Simulation summary

At the BEEF-vdW level, Y₂Mo₂C₃ (C2/m) shows an electronic DOS in a window of about ±0.2 eV centered on the Fermi energy of 0.318 states/eV per atom.

At the DFT (PBEsol) level, CoNiFe₆ (Cmmm) shows an electronic DOS in a window of about ±0.2 eV centered on the Fermi energy of 1.014 states/eV per atom, a spin polarisation in the vicinity of the Fermi level of -3.37 % and a largest atomic spin magnetic moment of 2.437 μ_B.

At the DFT (r2SCAN) level, Au₂AgIn (I4/mmm) shows an electronic DOS in a window of about ±0.2 eV centered on the Fermi energy of 0.290 states/eV per atom.

According to DFT (PBEsol), V₆GaN (R-3) has an electronic DOS in a window of about ±0.2 eV centered on the Fermi energy of 0.972 states/eV per atom.

At the DFT (LDA) level, Ni₂In₃ (P-3m1) shows an electronic DOS in a window of about ±0.2 eV centered on the Fermi energy of 0.331 states/eV per atom.

At the DFT (LDA) level, Heusler Ni₂CuSn (+1.5% uniaxial deformation along [001]) shows an electronic DOS in a window of about ±0.2 eV centered on the Fermi energy of 0.541 states/eV per atom and an average Fermi velocity of 6.221 10⁵ m/s.

At the optB88-vdW level, ScPt₅Sb (P4/mmm) (under an applied pressure of 1.5 GPa) shows an electronic DOS in a window of about ±0.2 eV centered on the Fermi energy of 0.173 states/eV per atom.

At the DFT (r2SCAN) level, TiNbO₄ (I-4m2) (applied [100]–[001] shear of +4.5%) shows an electronic DOS in a window of about ±0.2 eV centered on the Fermi energy of 0.362 states/eV per atom, a spin polarisation in the vicinity of the Fermi level of 77.44 %, a largest atomic spin magnetic moment of 0.523 μ_B, a strain energy per atom of 0.439 meV atom⁻¹ and a shear stress τ of 0.835 GPa.

At the DFT (r2SCAN) level, AgPdNiGa (Pmmm) shows an electronic DOS in a window of about ±0.2 eV centered on the Fermi energy of 0.271 states/eV per atom.

According to hybrid DFT (HSE06), ScMn₂ (Fd-3m) (remark: doubtful: the cell isn't fully relaxed) has an electronic DOS in a window of about ±0.2 eV centered on the Fermi energy of 1.038 states/eV per atom, a spin polarisation in the vicinity of the Fermi level of -79.77 % and a largest atomic spin magnetic moment of 3.643 μ_B.

At the OFR2 level, Ni₃Au₂AgSn₂ (Amm2) shows an electronic DOS in a window of about ±0.2 eV centered on the Fermi energy of 0.615 states/eV per atom.

According to DFT (r2SCAN), Hf₃ZrFe₄ (P4/mmm) has an electronic DOS in a window of about ±0.2 eV centered on the Fermi energy of 0.247 states/eV per atom.

At the DFT (LDA) level, TiTaRe₄ (F-43m) shows an electronic DOS in a window of about ±0.2 eV centered on the Fermi energy of 1.279 states/eV per atom.

At the optB88-vdW level, CoNi₃ (I4/mmm) shows an electronic DOS in a window of about ±0.2 eV centered on the Fermi energy of 1.356 states/eV per atom, a spin polarisation in the vicinity of the Fermi level of -77.49 % and a largest atomic spin magnetic moment of 1.667 μ_B. In experiments on CoNi3 (Fm-3m), the ordered moment is 1.9 μB (for Co, neutron diffraction).

According to DFT (LDA), Mo₄N₃ (I4/mmm) has an electronic DOS in a window of about ±0.2 eV centered on the Fermi energy of 0.926 states/eV per atom.

According to DFT (r2SCAN), Pt₇In (Fm-3m) (using the Hg₇In cell parameters) has an electronic DOS in a window of about ±0.2 eV centered on the Fermi energy of 2.378 states/eV per atom, an elastic modulus C11 of -36.83 GPa, an elastic modulus C12 of -28.13 GPa and an elastic modulus C44 of -25.64 GPa.

According to DFT (PBEsol), Zr2Al3 (Fdd2) (-1% biaxial strain in the (001) plane) has an electronic DOS in a window of about ±0.2 eV centered on the Fermi energy of 0.558 states/eV per atom, a strain energy per atom of 2.777 meV atom⁻¹ and an average of the two in-plane principal stresses (tension taken as positive) of -2.541 GPa.

According to DFT (r2SCAN), Ca₂Al₃Ga₅ (Amm2) (+3% (010) biaxial strain) has an electronic DOS in a window of about ±0.2 eV centered on the Fermi energy of 0.208 states/eV per atom and an average of the two in-plane principal stresses (tension taken as positive) of 3.275 GPa.

According to DFT (r2SCAN), WNi₄ (I4/m) has an electronic DOS in a window of about ±0.2 eV centered on the Fermi energy of 0.876 states/eV per atom.

According to DFT (PBEsol), Hf₃TaCu₄ (P4/mmm) has an electronic DOS in a window of about ±0.2 eV centered on the Fermi energy of 1.165 states/eV per atom.

According to DFT (PBEsol), cubic BaFeO3 (Pm-3m) has an electronic DOS in a window of about ±0.2 eV centered on the Fermi energy of 0.231 states/eV per atom, a spin polarisation in the vicinity of the Fermi level of -21.38 % and a largest atomic spin magnetic moment of 2.835 μ_B.

At the DFT (r2SCAN) level, Hf₂CrNi (P4/mmm) shows an electronic DOS in a window of about ±0.2 eV centered on the Fermi energy of 0.810 states/eV per atom, an average Fermi velocity of 3.581 10⁵ m/s, a spin polarisation in the vicinity of the Fermi level of -15.30 %, an isotropic shear modulus μ (Hill approximation) of 61.10 GPa, a polycrystalline Young's modulus (Hill) of 159.5 GPa and an elastic modulus C11 of 237.0 GPa.

According to TM, Nb5MoCo4 (P4/mmm) has an electronic DOS in a window of about ±0.2 eV centered on the Fermi energy of 1.128 states/eV per atom.

According to TASK, Mn₃Ir₄Ga (Pmmm) has an electronic DOS in a window of about ±0.2 eV centered on the Fermi energy of 0.671 states/eV per atom, a spin polarisation in the vicinity of the Fermi level of 37.02 % and a largest atomic spin magnetic moment of 3.806 μ_B.

At the DFT (r2SCAN) level, PdCrTe₄ (P2/m) shows an electronic DOS in a window of about ±0.2 eV centered on the Fermi energy of 0.359 states/eV per atom, a spin polarisation in the vicinity of the Fermi level of 11.67 % and a largest atomic spin magnetic moment of 3.154 μ_B.

At the DFT (PBEsol) level, Zr₃AlN (Cmcm) (+1.5% uniaxial deformation along [001]) shows an electronic DOS in a window of about ±0.2 eV centered on the Fermi energy of 0.626 states/eV per atom, a strain energy per atom of 2.390 meV atom⁻¹ and an axial stress under uniaxial loading (tensile positive) of 3.058 GPa.

At the DFT (r2SCAN) level, AgCu₂Bi₄ (R-3m) shows an electronic DOS in a window of about ±0.2 eV centered on the Fermi energy of 0.450 states/eV per atom, an isotropic shear modulus μ (Hill approximation) of 12.15 GPa, a polycrystalline Young's modulus (Hill) of 34.34 GPa, an elastic modulus C11 of 86.45 GPa, an elastic modulus C12 of 57.38 GPa and an elastic modulus C13 of 62.31 GPa.

According to WC, Pt₃CuAl₃ (R3m) has an electronic DOS in a window of about ±0.2 eV centered on the Fermi energy of 0.450 states/eV per atom.

According to DFT (LDA), Bi2Te3-type indium sesquitelluride has an electronic DOS in a window of about ±0.2 eV centered on the Fermi energy of 0.305 states/eV per atom.

According to MS2, TiFe₃Al₂ (P4/mmm) (-1.2% (001) biaxial strain) has an electronic DOS in a window of about ±0.2 eV centered on the Fermi energy of 0.422 states/eV per atom, a spin polarisation in the vicinity of the Fermi level of -50.43 %, a largest atomic spin magnetic moment of 1.170 μ_B, a strain energy per atom of 3.991 meV atom⁻¹ and an average of the two in-plane principal stresses (tension taken as positive) of -4.175 GPa.

According to vdW-DF3-opt1, WRu₂Ga (P4/mmm) has an electronic DOS in a window of about ±0.2 eV centered on the Fermi energy of 0.615 states/eV per atom and an average Fermi velocity of 4.794 10⁵ m/s.

According to SCAN, Mg₂NiCd (Fm-3m) (using the Mg₂NiCu cell parameters) has an electronic DOS in a window of about ±0.2 eV centered on the Fermi energy of 0.332 states/eV per atom, an average Fermi velocity of 9.395 10⁵ m/s and a largest atomic spin magnetic moment of 0.000 μ_B.